Computed values

| compound | space group | method | remark | result |
|---|---|---|---|---|
| CeMnC | P42/mmc | r2SCAN meta-GGA | - | largest atomic moment 2.85 μB; magnetisation 0.00 T; size of the spin polarisation at Fermi level 0.0 % |
| F12Ni5 | Cmmm | r2SCAN+U | the magnetic order is undecided | largest atomic moment 1.74 μB; magnetisation 0.25 T; lead of parallel spins over the best other order -7 meV per magnetic atom |
| CrLa2O4 | I4/mmm | r2SCAN+U | - | largest atomic moment 2.94 μB; magnetisation 0.00 T; lead of parallel spins over the best other order -92 meV per magnetic atom |
| HfO6ReSr2 | P21/c | r2SCAN meta-GGA | - | largest atomic moment 1.22 μB; lead of parallel spins over the best other order -468 meV per magnetic atom |
| Cu3GdS3 | R-3 | GGA-PBE | - | largest atomic moment 6.84 μB; magnetisation 0.00 T; lead of parallel spins over the best other order -7 meV per magnetic atom |
| IrNaO4Rb | P-1 | r2SCAN meta-GGA | - | largest atomic moment 0.91 μB; magnetisation 0.00 T; lead of parallel spins over the best other order -155 meV per magnetic atom |
| BaF5Ni | P42/mmc | r2SCAN+U | - | largest atomic moment 0.90 μB; magnetisation 0.00 T; lead of parallel spins over the best other order -82 meV per magnetic atom |
| Cu5Au2O8 | Immm | r2SCAN meta-GGA | - | largest atomic moment 0.66 μB; size of the spin polarisation at Fermi level 98 % |